First-principles data

Formula; Symmetry; Case; Method; Remark; Result
MgZr3N; Pm-3m; bismuth at the zirconium position (BiZr), 1/24 substitution; GGA-PBEsol; -; substitution energy 2.91 eV
MgZn2-type BaMg2; -; (10-10) face, 17.0 Å thick film; GGA-PBEsol; -; surface energy 0.51 J/m²
BaCuSi2P3; P21/m; aluminum at the silicon position (AlSi), 1/8 substitution; HSE; -; substitution energy 0.28 eV
Ag5Ga4; I4/mmm; (110) surface, 21.0 Å film; GAM; doubtful: it includes the strain energy of another functional's geometry; surface energy 0.43 J/m²
Y3Ag2In; P4/mmm; (101) face, 13.7 Å thick film; DFT-LDA; doubtful: it includes the strain energy of another functional's geometry; surface energy 1.41 J/m²
Cu3SiTe4; I-42m; neutral Te vacancy, 32-atom cell, from the pure elements; PET-OMAD-S (machine-learned potential); -; defect formation energy 2.33 eV
La6ZnBi2; P-62m; (10-10) face, 15.0 Å thick film; HISS; -; calculated band gap 0.00 eV
V5Cr4Zn; P4/mmm; -; optPBE-vdW; -; density of states within about 0.2 eV of the Fermi level 0.881 states/eV per atom